{"formula": "Si2Sn", "sg": "P6/mmm", "xc": "DFT (r2SCAN)", "N(E) within ~0.2 eV of EF [states/eV per atom]": 0.511, "⟨vF⟩ [10⁵ m/s]": 11.70}